First-principles data

compound  space group  case  functional  remark  IP [eV]
ordered Cd0.8Hg0.2S0.8Se0.2  R3m  (11-20) surface plane, 6.2 Å film  HISS+SOC  -  6.6
Rb2P2MnS6  P21/c  (010) surface plane, 6.1 Å film  DFT-PBEsol  -  3.8
Pb3SSe2  P21/m  (010) surface plane, 8.5 Å film  DFT-HSE06  -  5.0
potassium manganese vanadium fluoride KMnVF6  P312  (11-20) surface plane, 10.9 Å film  DFT-PBEsol  -  4.4
N2SI2  P21/c  two-dimensional structure, 2 layers  r²SCAN+D3(BJ)  -  5.7
scandium tantalum oxide ScTaO4  P2/m  two-dimensional structure, 1 layer  rVV10  -  8.1
RbSbF3Br  P-1  (010) surface, 20.4 Å film  SOGGA  -  5.9
orthorhombic BaSiO3  -  (001) surface plane, 6.2 Å film  DFT-HSE06  -  6.0
AgBS2  C2/c  (001) surface plane, 6.9 Å film  DFT-r2SCAN  -  6.3
LiMgCl2Br  P21/m  (010) surface, 7.5 Å film  DFT-PBEsol  -  7.6
titanium sulfide TiS2  P63mc  two-dimensional structure, 2 layers  optPBE-vdW  -  6.0
NiAsO4  I41md  (110) surface plane, 13.2 Å film  r²SCAN+rVV10  -  7.5
Ga3B2P3Sb2  R3m  (11-20) surface plane, 7.5 Å film  DFT-HSE06  -  5.3
SnZnCu2SeTe3  Cm  (010) surface plane, 4.2 Å film  DFT-HSE06  -  5.8
BaWN3  C2/m  (010) surface, 7.7 Å film  mBEEF  -  3.1
NaFeGe2O6  C2/c  (001) surface, 5.3 Å film  DFT-HSE06  not the ground state  7.5
YO2  C2/m  (010) surface, 5.6 Å film  DFT (LDA)  -  4.0
cadmium mercury telluride Cd2HgTe3  Imm2  (010) surface plane, 20.7 Å film  DFT-r2SCAN  -  5.3
C3NH5Br  P-1  two-dimensional structure, 2 layers  DFT (LDA)  -  6.8
cesium antimonide Cs2Sb  Pnma  (100) surface plane, 16.0 Å film  HISS  -  1.4
Na2CN2  C2/m  (010) surface, 9.9 Å film  HISS  -  5.5
YAlN2  Pna21  (010) surface, 10.5 Å film  DFT (LDA)  -  4.2
Pb2CdSTe2  P-3m1  (11-20) surface, 4.3 Å film  DFT (LDA)  -  5.2
ordered In0.5Ga0.5P  Cm  (010) surface plane, 4.0 Å film  DFT-PBEsol  -  5.5
francium hafnium telluride Fr4HfTe4  I-42m  (110) surface plane, 21.9 Å film  MS0  -  4.0
W3Mo2S5Se5  Cm  sheet, 2 layers  r²SCAN-L  doubtful  5.1
scandium oxide ScO2  C2/m  (010) surface plane, 5.0 Å film  DFT-HSE06  -  5.2
strontium gallium aluminum selenide SrGaAlSe4  P4/nbm  (101) surface plane, 12.0 Å film  DFT (LDA)  -  6.0
Al2Ga2NP3  Cm  (010) surface plane, 7.3 Å film  DFT (LDA)  -  5.7
PdBa2PH  P21/m  (010) surface plane, 6.6 Å film  DFT-r2SCAN  -  2.6
strontium tantalum oxide SrTa2O6  P-31m  (11-20) surface plane, 7.9 Å film  HISS  -  9.3
BaC2  C2/c  (010) surface, 9.4 Å film  mBEEF  -  4.4